Simulation summary

Task: estimate the hybrid DFT (HSE06) result for the Mo_i^{0} defect in TaMoS2Te2 [Pm, monoclinic] (24-atom cell, chemical potentials of the pure elements) (remark: doubtful: it includes the strain energy of another functional's geometry).
Answer: defect formation enthalpy ΔHf 1.15 eV

Q: What does DFT (PBEsol) give for the V_In^{0} defect (4-fold site) in In2CuAu3Sn3 [P3m1, trigonal] (36-atom cell, chemical potentials of the pure elements)?
A: The defect formation enthalpy ΔHf is 0.84 eV.

Task: estimate the hybrid DFT (HSE06) result for a neutral Cu-on-In antisite in Cu4InSb [F-43m] (24-atom cell, from the pure elements) (remark: doubtful: it includes the strain energy of another functional's geometry).
Answer: defect formation enthalpy ΔHf -0.30 eV

Q: What does DFT (LDA) give for the Si_Ge^{0} defect in Ni5GeSi [P4/mmm, tetragonal] (28-atom cell, chemical potentials of the pure elements) (remark: doubtful: it includes the strain energy of another functional's geometry)?
A: The defect formation enthalpy ΔHf is -0.64 eV.

Task: estimate the WC result for the V_Ba^{0} defect (site 2 of 2) in Ba3Sc2TaO9 [P-3m1, trigonal] (30-atom cell, chemical potentials of the pure elements) (remark: doubtful: it includes the strain energy of another functional's geometry).
Answer: defect formation enthalpy ΔHf 9.83 eV

Q: What does hybrid DFT (HSE06) give for the La_Ca^{0} defect (next to 12 Ca) in Ca3La2 [R-3m, rhombohedral] (35-atom supercell, Ca-rich conditions) (remark: doubtful: it includes the strain energy of another functional's geometry)?
A: The defect formation enthalpy ΔHf is 0.31 eV.

Q: What does DFT (LDA) give for a neutral Pb interstitial in Pt5PbSi [P4/mmm] (28-atom cell, from the pure elements) (remark: doubtful: it includes the strain energy of another functional's geometry)?
A: The defect formation enthalpy ΔHf is 2.96 eV.

Q: What does DFT (PBEsol) give for the O_i^{0} defect in Rb4MnBr6 [R-3c, rhombohedral] (44-atom cell, chemical potentials of the pure elements)?
A: The defect formation enthalpy ΔHf is 0.36 eV.

Q: What does DFT (PBEsol) give for the In_Sr^{0} defect (12-fold site) in Sr9In3O2 [P-3m1, trigonal] (28-atom cell, chemical potentials of the pure elements)?
A: The defect formation enthalpy ΔHf is 0.74 eV.

Task: estimate the r²SCAN+rVV10+SOC result for the Nb_Ti^{0} defect in TiTa2Nb5 [I4/mmm, tetragonal] (32-atom cell, chemical potentials of the pure elements) (remark: doubtful: it includes the strain energy of another functional's geometry).
Answer: defect formation enthalpy ΔHf -0.23 eV

Task: estimate the r²SCAN+D3(BJ) result for the V_In^{0} defect (site 2 of 3) in Sc2In3Ga3N8 [Cm, monoclinic] (32-atom cell, chemical potentials of the pure elements) (remark: doubtful: it includes the strain energy of another functional's geometry).
Answer: defect formation enthalpy ΔHf 6.26 eV

Q: What does DFT (PBEsol) give for the V_Ti^{0} defect (next to 2 C and 4 O) in Ti4CO5 [P-1, triclinic] (30-atom cell, chemical potentials of the pure elements)?
A: The defect formation enthalpy ΔHf is 4.45 eV.

Task: estimate the DFT (PBEsol) result for a neutral Nb vacancy (site 1 of 5) in TaNb14Rh [P4/mmm] (32-atom cell, from the pure elements).
Answer: defect formation enthalpy ΔHf 3.42 eV

Task: estimate the r²SCAN+SOC result for the C_i^{0} defect in Sc2CoNiGa10 [P4/mmm, tetragonal] (28-atom cell, chemical potentials of the pure elements).
Answer: defect formation enthalpy ΔHf 1.96 eV

Task: estimate the PET-OMAD-S (machine-learned potential) result for the V_Ge^{0} defect (site 2 of 6) in Ge2SiC [Pm, monoclinic] (24-atom cell, chemical potentials of the pure elements).
Answer: defect formation enthalpy ΔHf 0.68 eV

Q: What does DFT (PBEsol) give for the V_Ga^{0} defect in TlGaF6 [R-3, rhombohedral] (32-atom cell, chemical potentials of the pure elements)?
A: The defect formation enthalpy ΔHf is 13.35 eV.

Task: estimate the SCAN result for the V_Se^{0} defect in Mg2Cd2S3Se [R3m, rhombohedral] (32-atom cell, chemical potentials of the pure elements) (remark: doubtful: it includes the strain energy of another functional's geometry).
Answer: defect formation enthalpy ΔHf 2.83 eV

Task: estimate the hybrid DFT (HSE06) result for the V_Rh^{0} defect in Mg2RhSi [P6_3/mmc, hexagonal] (32-atom cell, chemical potentials of the pure elements) (remark: doubtful: it includes the strain energy of another functional's geometry).
Answer: defect formation enthalpy ΔHf 4.06 eV

Task: estimate the r²SCAN+rVV10 result for a neutral In-on-La antisite in La3Rh2CuIn3 [P31m] (27-atom cell, from the pure elements) (remark: doubtful: it includes the strain energy of another functional's geometry).
Answer: defect formation enthalpy ΔHf 1.71 eV

Q: What does DFT (PBEsol) give for the Ir_Mo^{0} defect in Ti4MoIr3 [I4/mmm, tetragonal] (32-atom cell, chemical potentials of the pure elements)?
A: The defect formation enthalpy ΔHf is 0.08 eV.

Task: estimate the DFT (r2SCAN) result for the Al_B^{0} defect (site 1 of 3) in AlBAs2 [P1, triclinic] (24-atom cell, chemical potentials of the pure elements).
Answer: defect formation enthalpy ΔHf -0.79 eV

Task: estimate the DFT (PBEsol) result for a neutral Te vacancy in CdZn2S2Te [P3m1] (24-atom cell, from the pure elements).
Answer: defect formation enthalpy ΔHf 2.86 eV

Q: What does DFT (LDA) give for the V_Ni^{0} defect (13-fold site) in Ni6BSi2 [P31m, trigonal] (27-atom cell, chemical potentials of the pure elements) (remark: doubtful: it includes the strain energy of another functional's geometry)?
A: The defect formation enthalpy ΔHf is 1.42 eV.

Task: estimate the r²SCAN+D3(BJ)-ATM result for the V_Au^{0} defect in Ta2Ir2Au [P4/mbm, tetragonal] (30-atom cell, chemical potentials of the pure elements).
Answer: defect formation enthalpy ΔHf 1.90 eV

Task: estimate the DFT (PBEsol) result for the V_Ge^{0} defect in Hf4GeSi [I422, tetragonal] (24-atom cell, chemical potentials of the pure elements).
Answer: defect formation enthalpy ΔHf 3.66 eV

Task: estimate the DFT (r2SCAN) result for the V_In^{0} defect (next to 1 Hf, 4 In and 7 Ti) in HfTi5In6 [Immm, orthorhombic] (36-atom cell, chemical potentials of the pure elements).
Answer: defect formation enthalpy ΔHf 2.41 eV

Task: estimate the AM05 result for the V_Ir^{0} defect in Ca4Ir [Pm-3m, cubic] (40-atom supercell, Ca-rich conditions) (remark: doubtful).
Answer: defect formation enthalpy ΔHf -0.47 eV

Q: What does DFT (r2SCAN) give for neutral vanadium on the I site (next to 1 Cd and 2 V) in a sheet of VCdI4 (36-atom cell, chemical potentials of the pure elements) (remark: doubtful: the run may have ended in a false, metastable or unconverged electronic or spin state)?
A: The defect formation enthalpy ΔHf is 5.10 eV.

Task: estimate the hybrid DFT (HSE06) result for the V_S^{0} defect (next to 2 Ca and 4 Pb) in CaPb4S5 [I4/m, tetragonal] (40-atom cell, chemical potentials of the pure elements) (remark: doubtful: it includes the strain energy of another functional's geometry).
Answer: defect formation enthalpy ΔHf 3.02 eV

Q: What does hybrid DFT (HSE06) give for the Sn_Hg^{0} defect in BaHgSnS4 [Ama2, orthorhombic] (28-atom cell, chemical potentials of the pure elements) (remark: doubtful: it includes the strain energy of another functional's geometry)?
A: The defect formation enthalpy ΔHf is 0.20 eV.

Task: estimate the MACE-MPA-0 (machine-learned potential) result for the La_Tl^{0} defect (site 1 of 2) in LaScTl2Se4 [P2/m, monoclinic] (32-atom cell, chemical potentials of the pure elements).
Answer: defect formation enthalpy ΔHf -1.78 eV

Q: What does hybrid DFT (HSE06) give for the V_S^{0} defect (site 2 of 3) in Sn3PtS7Te [R3m, rhombohedral] (24-atom cell, chemical potentials of the pure elements)?
A: The defect formation enthalpy ΔHf is 1.40 eV.